DFT results

[DFT (r2SCAN)] a-Ga-Zn-O (cation ratio Ga:Zn = 5:1), O atom (bonded to 3 Ga at 1.89 to 1.92 Å), no defects, quench #8 (remark: such values missed their lab check; a learned potential made the glass): ¹⁷O quadrupole coupling C_Q (eQV_zz/h) = 5.82 MHz, EFG asymmetry parameter η = 0.05
[HSE06 ΔSCF on r²SCAN+rVV10 geometries] β-Si3N4(0001) surface with 6.0 OH and 6.0 NH groups per nm², C atom (bonded to H, O and 2 C) of intact adsorbed AlMe2(OiPr), surface coverage 0.67 nm⁻² (remark: not checked against measurements; the surface is metastable, as it has a lower form): C 1s XPS chemical shift vs. C bonded to H, O and 2 C in gaseous dimethylaluminium isopropoxide = -0.18 eV
[r²SCAN+rVV10] a bilayer of ZrSSe (S-Zr-Se from the bottom) on GaSe in AbbA CaB stacking, sites lettered from the bottom, anions in capitals, strained to a common lattice (remark: not checked against measurements): energy difference from the AbbA BcA-stacked bilayer = 13.27 meV per unit cell, interlayer distance between facing atomic planes = 3.220 Å, dipole potential step (upper vacuum relative to lower vacuum) = -71.1 mV, interlayer shear mode of rigid layers = 11.8 cm-1, interlayer breathing mode of rigid layers = 28.0 cm-1, Δne transferred from the lower to the upper layer = 0.05 ×10¹² cm⁻²
[PBEsol on HSE06 geometries] SiO2 on the polar faces of 4H-SiC (model 4), C dangling bond (backed by three C, a C on a Si site of the top layer) with P in place of the C (charge 0; 0.6 Å into the 4H-SiC from the interface at the Si face (0001) of 4H-SiC; nearest its centre are P at 0.0 Å, C at 1.9 Å and C at 1.9 Å) in a stack (remark: atoms' shifts narrowly missed their lab check; one small model of the interface): defect-induced initial-state C 1s binding-energy shift averaged over 3 atoms 1.9 Å from the defect center = -0.22 eV, defect-induced initial-state Si 2p binding-energy shift averaged over 6 atoms 3.1 Å from the defect center = -0.02 eV, defect-induced initial-state Si 2p binding-energy shift averaged over 3 atoms 3.2 Å from the defect center = 0.05 eV, defect-induced initial-state C 1s CLS of a single atom at 3.3 Å from the centre of the defect = 0.10 eV, defect-induced initial-state O 1s binding-energy shift averaged over 2 atoms 3.3 Å from the defect center = 0.00 eV, defect-induced initial-state O 1s CLS of a single atom at 3.4 Å from the centre of the defect = 0.00 eV
[HSE06 on r²SCAN geometries] a-In-Zn-O (cation ratio In:Zn = 2:1), In atom (bonded to 5 O at 2.10 to 2.16 Å), no defects, quench #4 (remark: such values missed their lab check, which had only other elements; a learned potential made the glass): QCC C_Q for In-115 = 153 MHz
[DFT (r2SCAN)] alpha-calcium fluoride, migration of the Li(Ca)–V(Ca) pair, path: the lowest for long-range travel, charge -3 (remark: the pair may not be bound; not checked against measurements): ΔP_min, lowest principal value of the transition-state elastic dipole tensor less the orientational average of the ground-state one (P > 0 for expansion) = -3.7 eV, second-largest eigenvalue of the migration dipole tensor P_sad − ⟨Pgs⟩, ground state averaged over its orientations, positive sign for dilation = 3.9 eV, largest eigenvalue of ΔPij = Pij(saddle) − ⟨Pij(ground state)⟩ averaged over orientations (positive for lattice expansion) = 12.5 eV
[r²SCAN on HSE06 geometries] MgO (magnesium oxide) (Fm-3m, cubic), nearest-neighbor B(Mg)–Li(Mg) pair, charge +1, spin 1/2, about Cs symmetry, nucleus: Mg with 6 O at 2.04 to 2.14 Å, 2.14 Å from the atom with the most spin, mean of 2 alike (remark: HSE06, which gave the structure, may spread the hole too far; the isotropic part lacks core polarization): isotropic part of the ²⁵Mg hyperfine tensor = 2.11 MHz, anisotropic ²⁵Mg hyperfine coupling constant b (A∥ = a + 2b) = -0.12 MHz
[DFT-PBEsol] α-cristobalite SiO2(101) surface with 4.9 single silanol groups per nm², band of the antisymmetric deformation of CH3 bonded to Al (2 modes per cell) at the reacting site after the step O-SiMe3* + AlMe2(OiPr) → O-AlMe(OiPr)* + SiMe4 (earlier: SiMe3(NMe2) binds at O-H and loses NMe2 as HNMe2), 1.6 nm² supercell (remark: not checked against measurements; the product may have lower forms; rough, from few k-points): in-plane IR intensity per cell (x + y) = 1.8 km/mol
[DFT (r2SCAN)] amorphous In-Ga-Zn-O (In:Ga:Zn = 1:2:1), In atom (bonded to 5 O and 1 H; to 6 O without the defect; 1.97 Å from the defect) at an O vacancy holding one H (charge +1; as H on metal; the missing O was bonded to 2 In, 1 Ga and 1 Zn; nearest metals Zn at 2.0 Å, In at 2.2 Å, In at 2.3 Å, Ga at 2.5 Å and In at 3.3 Å) (remark: not checked against measurements; a learned potential made the glass; without the cell's charged background, about 0.2 eV higher per unit of positive charge; with the core hole its sign may differ): In 1s binding energy shift in the initial-state approximation, relative to the In mean in the pristine film = -0.03 eV, defect-induced initial-state shift in the In 1s binding energy of the same atom = 0.26 eV
[PBE0-D3(BJ)//ωB97X-D3(BJ)] exchange reaction MoO2Cl2(g) + SiF4(g) → MoO2ClF(g) + SiClF3(g) (remark: not checked against measurements): enthalpy change from reactants to products at 298 K = 55.5 kJ mol⁻¹
[r²SCAN on HSE06 geometries] beta-gallium oxide, nearest-neighbor Mg(Ga)–N(O) pair, charge +3, spin 1/2, on the O site with 3 Ga at a mean 1.91 Å and the Ga site with 6 O at a mean 2.00 Å, about C1 symmetry, nucleus: O with 1 N at 1.34 Å, 1 Ga at 1.98 Å and 1 Mg at 2.17 Å, 1.34 Å from the atom with the most spin: ¹⁷O nuclear quadrupole coupling e²Qq/h = -12.5 MHz, atomic spin population (Voronoi partitioning) = 0.147 electrons
[LAK on r²SCAN geometries] amorphous In-Ga-Zn-O (In:Ga:Zn = 2:1:3), O atom (bonded to 1 In, 1 Ga and 2 Zn; 3.15 Å from the defect) at interstitial H (charge -1; as H on metal; nearest metals In at 1.9 Å, In at 2.5 Å, In at 2.5 Å, Zn at 2.5 Å and Ga at 2.7 Å) (remark: such values missed their lab check; a learned potential made the glass; usually not the lowest form at this charge): ¹⁷O quadrupole coupling C_Q (eQV_zz/h) = -2.11 MHz